1. MoCu8 [I4/mmm]: GGA-PBEsol crystal density 9.335 g/cm^3, mean nearest-neighbour distance 2.461 Å, length of lattice vector a 9.111 Å, c lattice constant 2.590 Å, average of the 12 shortest interatomic distances from the Cu site 2.597 Å
2. tetragonal Na2PbF2I4 [I4/mmm]: r²SCANh theoretical lowest direct bandgap 1.062 eV
3. cubic TaMo2 [Fd-3m]: PBEsol+SOC N(E) within ~0.2 eV of EF 1.050 states/eV per atom
4. tetragonal Mo2CrPtN [P4/mmm]: MACE-MPA-0 (machine-learned potential) ΔEf -0.36 eV/atom
5. HfTiS4 [I-4]: GGA-PBEsol static dielectric constant κ 9.1
6. layered perovskite Rb2NiF4, spiral order, spins rotating in 120° steps: WC magnetic moment 0.00 Bohr magnetons per atom
7. CaPb2Hf3O9 [Cmmm], at 4.5 GPa: GGA-PBEsol average volume per atom 13.4 Å^3/atom
8. Bi2SiN2O2 [P-3m1], on the lattice of Bi2CN2O2: LDA (remark: doubtful: the gap is so narrow that the bands may be inverted) average electron effective mass 0.55 m_0